Calculated properties

Pb4Sr4S4TeSe3 (space group R3m)
functional: WC
electron effective mass: 0.22 m_e

AlPt2Ti(1 1 0) surface (space group P4/mmm), 4.0 Å film
functional: r2SCAN+SOC
work function: 4.59 eV

In6Au4Ba (space group P-6m2), lead incorporated on the indium sublattice (11-fold site), 1 in 18
functional: DFT-r2SCAN
substitution energy: 0.45 eV

Ga2In4P3Sb3 (space group C2), neutral vacant gallium site, 24-atom cell, from the pure elements
functional: DFT-PBEsol
remark: doubtful: it relaxed to a cell whose proportions differ from the given one's by over 8%
formation energy: 2.18 eV

RuNiCaGe2(1 0 0) surface (space group I-4m2), 8.0 Å film
functional: DFT-HSE06
density of states within about 0.2 eV of the Fermi level: 0.334 states/eV per atom

Al2PtMo4Nb (space group Pm)
functional: DFT-HSE06
density of states within about 0.4 eV of the Fermi level: 0.481 states/eV per atom

TiNb3Hf2C6 (space group C2/m)
functional: DFT-PBEsol
density of states within about 0.4 eV of the Fermi level: 0.306 states/eV per atom

Zn2Rh3Lu3Mg (space group Amm2)
functional: DFT-PBEsol
formation energy: -0.65 eV/atom